Calculated properties

## strontium lead fluoride (SrPbF₄) (P4/mmm)
DFT-PBEsol results
density: 6.223 g/cm³
mean distance to the nearest neighbour: 2.511 Å
lattice constant a: 4.119 Å
lattice constant c: 5.831 Å
mean distance from the Pb site to its 8 nearest neighbours: 2.542 Å

## GeTa₂C₂Sn (P3m1)
DFT (LDA) results
density: 9.743 g/cm³
mean distance to the nearest neighbour: 2.154 Å
lattice constant a: 3.362 Å
lattice constant c: 10.05 Å
mean distance from the Ta site to its first shell of neighbours: 2.034 Å

## AlB₅N₆ (P31m)
DFT-PBE results
density: 3.440 g/cm³
mean distance to the nearest neighbour: 1.595 Å
lattice constant a: 4.613 Å
lattice constant c: 4.325 Å
mean distance from the B site to its 4 nearest neighbours: 1.592 Å

## ordered Hf₀.₂₅Zr₀.₇₅S₂ (P1)
DFT-PBE results
density: 4.731 g/cm³
mean distance to the nearest neighbour: 2.541 Å
lattice constant a: 6.170 Å
lattice constant b: 6.381 Å
lattice constant c: 6.413 Å
mean distance from the S site to its first shell of neighbours: 2.622 Å

## zirconium titanium niobium silicide (ZrTi₂NbSi₈) (Pmm2)
DFT-r2SCAN results
density: 4.657 g/cm³
mean distance to the nearest neighbour: 2.517 Å
lattice constant a: 3.573 Å
lattice constant b: 3.601 Å
lattice constant c: 13.98 Å
mean distance from the Nb site to its 10 nearest neighbours: 2.713 Å

## ordered TiS₀.₂₅Te₁.₇₅ (P3m1)
rev-vdW-DF2 results
density: 5.912 g/cm³
mean distance to the nearest neighbour: 2.731 Å
lattice constant a: 3.690 Å
lattice constant c: 26.60 Å
mean distance from the Ti site to its 6 nearest neighbours: 2.748 Å

## Ni-Cu compound NiCu₂ (Fm3̄m)
DFT-PBE results
density: 7.446 g/cm³
mean distance to the nearest neighbour: 2.378 Å
lattice constant a: 5.493 Å
mean distance from the Cu site to its 4 nearest neighbours: 2.378 Å

## Li₄PbSe₂I₂ (P4/mmm)
DFT-PBEsol results
density: 4.430 g/cm³
mean distance to the nearest neighbour: 2.659 Å
lattice constant a: 4.637 Å
lattice constant c: 11.28 Å
mean distance from the Pb site to its 6 nearest neighbours: 3.167 Å